DFT results

1. tetragonal tungsten disilicide (WSi2) [#139], S bound to the Si vacancy, S coordinated by 5 W and 9 Si: RPBE on rescaled r2SCAN geometries (remark: not checked against measurements) binding energy of interstitial S to the vacancy (positive if they attract, without zero-point energy) 6.26 eV, binding energy of interstitial S to the vacancy (positive if they attract, with zero-point energy from r2SCAN) 6.30 eV
2. the transition state of the gas-phase protolysis Ta(NH2)Cl4 + NH3 → Ta(NH2)2Cl3 + HCl, singlet path: ωB97X-D3(BJ) Ta-Cl distance (breaking bond) 3.27 Å, Ta-Cl Mayer bond order (breaking bond) 0.21, H-N distance (breaking bond) 1.79 Å, H-N Mayer bond order (breaking bond) 0.10, Ta-N distance (forming bond) 2.04 Å, Ta-N Mayer bond order (forming bond) 0.98
3. reaction Al(acac)Cl* → Al(acac)* + Cl* on Al-terminated NiAl(100), acac: acetylacetonate: RPBE//rev-vdW-DF2 (remark: an earlier saddle may be higher) activation barrier from the adsorbed reactant 0.80 eV
4. gas-phase reaction CpTa(CO)₄ + HBr → TaBr(CO)4 + cyclopentadiene: transition-state theory with Eckart tunneling on ωB97M-V//ωB97X-D3(BJ) (remark: this method missed its lab check on rates) log10 of the reaction probability per collision (100 °C, high-pressure limit) -23.9, log10 of the reaction probability per collision (200 °C, high-pressure limit) -19.8, log10 of the reaction probability per collision (300 °C, high-pressure limit) -17.1, log10 of the reaction probability per collision (400 °C, high-pressure limit) -15.2
5. polar α-In2Se3-type monolayer Al2Se3 covered with a monolayer of PtSe2, 1×1/1×1 stack, matching strain applied to the polar layer, its polarization P switched away → toward PtSe2: rev-vdW-DF2 (remark: not checked against measurements) change in the electrostatic potential step (vacuum above minus below) 3.521 V, change in the mean electrostatic potential at PtSe2's atoms relative to the polar layer's 1.755 V
6. S on the Si site at the tetragonal MoSi2(110)/TiN(001) coincidence interface, lowest-energy site, one solute atom per 1.06 nm², 6:12 surface unit cell match, twist angle 1.7°, TiN strain 2.7% and -3.8%: DFT-r2SCAN (remark: an idealized interface, with no sites tried inside the TiN) shortest S-Mo distance from the solute 2.47 Å, shortest S-Ti distance from the solute 2.55 Å, shortest S-Si distance from the solute 2.60 Å, shortest S-N distance from the solute 3.19 Å, Bader charge of the S solute -0.98 e, Voronoi volume of the S solute 14.3 Å³
7. α-cristobalite SiO2 (101) with silanol number αOH = 4.9 nm⁻² (single silanols), surface O atom (bonded to Si, and to Sb of the adsorbate; 0.3 Å below the adsorbate-free surface's top heavy atom) beside the adsorbed product of the step O-SbCl2* + Te(SiMe3)2 → O-SbCl(Te(SiMe3))* + SiMe3Cl (earlier: SbCl3 binds at O-H and loses Cl as HCl), coverage = 0.61/nm2: HSE06 ΔSCF on r2SCAN+rVV10 geometries (remark: its lab check passed, but had no case like this; the product may have lower forms; less sure, as electrons probably drifted into a level that the hole pulls down) core-level O 1s binding energy (from the vacuum level of the adsorbate-free surface, calibrated to one measured line) 536.63 eV, core-level O 1s binding-energy shift (relative to the substrate's own line) -1.33 eV
8. bare molybdenum (110) substrate, band of the torsion of CH3 bonded to three Mo (mixed with the rock of CH3 bonded to three Mo; one mode per cell) at the reacting site before the step Me* + H* → CH4 (earlier: CH4 dissociates at a bond to H), supercell cross-section 1.1 nm²: r2SCAN+rVV10 share of the named motion in the band 69 %
9. non-crystalline In–Ga–Zn oxide with [In]:[Ga]:[Zn] = 1:3:2, O atom (neighbours Ga at 1.84 Å (which has 4 O), Ga at 1.86 Å (4 O), In at 2.24 Å (5 O); 2.74 Å from the defect) at an O vacancy holding one H (charge +1; as H on metal; the missing O was bonded to 2 In and 1 Ga; nearest metals In at 1.9 Å, In at 2.1 Å, Ga at 2.8 Å, Zn at 3.3 Å and Ga at 3.4 Å): LAK ΔSCF on r2SCAN geometries (remark: not checked against measurements; a learned potential made the glass; without the cell's charged background, about 0.2 eV higher per unit of positive charge) core-level O 1s binding-energy shift (relative to its element's mean in the defect-free film) 0.46 eV
10. cubic Ga7AlAs8 [#216], F_As, ordered alloy, 16e Wyckoff site, Al1Ga3 coordination, average bond length 2.45 Å, defect-favouring growth limit, μ_F = -5.05 eV and μ_As = -0.9 eV referenced to the pure elements: r2SCAN with HSE06 band edges (remark: not checked against measurements) formation energy with Fermi level at valence band top (charge +2) 1.75 eV, formation energy with Fermi level at valence band top (charge +1) 2.50 eV, formation energy with Fermi level at valence band top (charge 0) 2.88 eV, formation energy with Fermi level in mid gap 2.88 eV
11. fragmentation of surface-bound Ir(CH2CHCH2)3 into surface-bound Ir(CH2CHCH2)2 and CH2CHCH2 on the (111) face of iridium initially covered by 1.9 CH2CHCH2/nm², cell cross-section 1.61 nm^2: RPBE//rev-vdW-DF2 (remark: the reactant is unbound in this method, so this means little) activation barrier from the adsorbed reactant 0.12 eV
12. nickel interstitial in amorphous LaAlO3, mean over the most stable site of each cell: r2SCAN+rVV10 on r2SCAN geometries (remark: not checked against measurements; a learned potential made the glass) transition level above valence band (+3/+2) 0.31 eV, transition level above valence band (+2/+1) 2.24 eV, transition level above valence band (+1/0) 2.56 eV